First-principles data

We ran r2SCAN on HSE06 geometries on a Ti atom occupying a B lattice site in cubic boron nitride (charge 0, spin 1/2, about D2d symmetry, nucleus: Ti with 4 N at 1.85 Å, part of the defect and with the most spin) and found that its spin density integrated over the atom's Voronoi cell is 0.831 electrons.
We ran r2SCAN+rVV10 on rs-AlN with 4.17 cation% Ga and 4.17 cation% La (stress-free, one quasi-random Al44Ga2La2N48 cell) and found that its ECN of N is 5.6 and its average bond distance of N to its bonded neighbors is 2.040 Å.
We ran PBEsol at r2SCAN's lattice on the F-F pair (F_i–F_i) in wurtzite gallium nitride (charge -2, Cs symmetry, local vibrational mode: the 3rd highest of 3 found about its light atoms, shared by the defect's F and F, in a phonon gap) (remark: its lab check passed, but had no case like this) and found that its harmonic mode frequency ω (72-site supercell, Brillouin zone sampled at one point) is 347 cm^-1.
When H at an interstitial site in amorphous In-Ga-Zn oxide (In:Ga:Zn = 2:3:1 at. ratio) (Fermi level at the conduction band minimum, against ½H2) is calculated with DFT-HSE06 (remark: a learned potential made the glass; the activation energy is too high, to judge by measurements), the standard deviation over samples of the minimum E_form plus long-range migration barrier, charge state +1 is 0.11 eV.